First-principles data

| Formula | Case | Method | Remark | Result |
|---|---|---|---|---|
| subsurface fluorine occupying an interstitial position in Cu(100) | the most weakly bound atom of an adsorbed layer of 10.2 F atoms/nm² (6 per cell), with the others left on the surface, most stable site 2.15 to 4.3 Å deep | rev-vdW-DF2 | a host atom moved far off its site; metastable, as a structure with a displaced host atom lies lower | largest shift in a host atom's position caused by all fluorine atoms in the cell 1.25 Å; substrate deformation energy per supercell caused by all its F atoms 2.12 eV |
| boron atom adsorbed on the (111) surface of molybdenum | 1.9 B atoms/nm², most stable site | rev-vdW-DF2 | - | max. host atom displacement 0.25 Å; elastic energy of the host crystal 0.38 eV |
| atomic P on the Si-terminated (112) surface of tetragonal WSi2 | 1.2 P atoms/nm², most stable site | rev-vdW-DF2 | - | max. host atom displacement 0.34 Å; elastic energy of the host crystal 0.35 eV |
| interstitial F just below the surface of Mo/Si-terminated tetragonal MoSi2(110) | the most weakly bound atom of an adsorbed layer of 5.6 F atoms/nm² (3 per cell), with the others left on the surface, most stable site 2.15 to 4.3 Å deep | rev-vdW-DF2 | run without spin, though it may be magnetic; metastable, as a structure with a displaced host atom lies over 1 eV lower | largest shift in a host atom's position caused by all fluorine atoms in the cell 1.20 Å; substrate deformation energy per supercell caused by all its F atoms 2.98 eV |
| atomic oxygen occupying a subsurface interstice of silicon/titanium-terminated Ti5Si3(0001) | the most weakly bound atom of an adsorbed layer of 4.2 O atoms/nm² (2 per cell), with the others left on the surface, most stable site 2.15 to 4.3 Å deep | rev-vdW-DF2 | run without spin, though it may be magnetic | largest shift in a host atom's position caused by all oxygen atoms in the cell 0.20 Å; substrate deformation energy per supercell caused by all its O atoms 0.48 eV |
| atomic C on the Si-terminated MnP-type RhSi(011) surface | axes b < a < c, 1.3 C atoms/nm², most stable site | rev-vdW-DF2 | - | max. host atom displacement 0.30 Å; elastic energy of the host crystal 0.58 eV |
| subsurface silicon occupying an interstitial position in Ru(10-11) | 1.5 Si atoms/nm², most stable site 2.15 to 4.3 Å deep | rev-vdW-DF2 | metastable, as a structure with a displaced host atom lies over 1 eV lower | max. host atom displacement 0.99 Å; elastic energy of the host crystal 5.90 eV |
| N-terminated ε-TaN(10-11) slab with O in a subsurface interstitial position | the most weakly bound atom of an adsorbed layer of 9.5 O atoms/nm² (8 per cell), with the others left on the surface, most stable site 2.15 to 4.3 Å deep | rev-vdW-DF2 | the layer reconstructs the surface, and other reconstructions may be lower; a whole plane shifted sideways, so it may depend on the slab's size; metastable, as a structure with a displaced host atom lies lower | largest shift in a host atom's position caused by all oxygen atoms in the cell 0.86 Å; substrate deformation energy per supercell caused by all its O atoms 10.93 eV |
| subsurface interstitial C under the Ni-terminated δ-Ni2Si(100) surface | axes b < a < c, 1.9 C atoms/nm², most stable site 2.15 to 4.3 Å deep | rev-vdW-DF2 | - | max. host atom displacement 0.29 Å; elastic energy of the host crystal 0.72 eV |
| subsurface interstitial O under the Pd(111) surface | the most weakly bound atom of an adsorbed layer of 5.0 O atoms/nm² (3 per cell), with the others left on the surface, most stable site up to 2.15 Å deep | rev-vdW-DF2 | - | largest shift in a host atom's position caused by all oxygen atoms in the cell 0.67 Å; substrate deformation energy per supercell caused by all its O atoms 1.19 eV |
| Al/Ru-terminated RuAl(110) with N at the transition state for inward diffusion | the most weakly bound atom of an adsorbed layer of 5.3 N atoms/nm² (4 per cell), with the others left on the surface, between its most stable site on the surface and that up to 2.15 Å deep | rev-vdW-DF2 | - | largest shift in a host atom's position caused by all nitrogen atoms in the cell 0.38 Å; substrate deformation energy per supercell caused by all its N atoms 1.54 eV |
| the transition state for diffusion of N into the Sc-terminated ScSi(010) surface | axes c < a < b, the most weakly bound atom of an adsorbed layer of 10.3 N atoms/nm² (6 per cell), with the others left on the surface, between its most stable site up to 2.15 Å deep and that 2.15 to 4.3 Å deep | rev-vdW-DF2 | - | largest shift in a host atom's position caused by all nitrogen atoms in the cell 1.74 Å; substrate deformation energy per supercell caused by all its N atoms 4.47 eV |